First-principles data

Task: estimate the r²SCAN result for an O vacancy with Mg in place of Hf beside it near the interface of amorphous HfO2 on amorphous In2O3 (0.6 Å into the amorphous In2O3 from interface 1) (remark: one site in one model; one charge is only metastable; a nearby site is lower; a lower state of another sort isn't counted; the same calculation in HSE06 missed its lab check).
Answer: ε(0/-1) − E_VBM, a-In₂O₃ 2.40 eV